First-principles data

Within transition-state theory on r2SCAN+rVV10, the reaction Hf(MeCp)2Me(OMe) → C14H19HfO* + H* (by C-H scission; Hf(MeCp)2Me(OMe) = methoxo(methyl)bis(methylcyclopentadienyl)hafnium) at a full inhibitor layer of pyridine (bound by pyridine → C5H4N* + ½ H2; 4.7 per nm²), less one molecule per cell, on W (110), bare (1.48 nm² cell, gas at 10 Pa) (remark: not checked against measurements; the reference layer relaxed to a lower form; with estimated vibrations) is found to have an Arrhenius activation energy of the surface reaction starting from the adsorbed state at 250 °C of 1.21 eV, a log10(A / s⁻¹) for the reaction from the adsorbed state at 250 °C of 10.7, a log10 of the forward rate constant from the adsorbed state (s⁻¹) at 250 °C of -1.0 and a log10 of the reaction probability per surface collision at 250 °C of -11.0.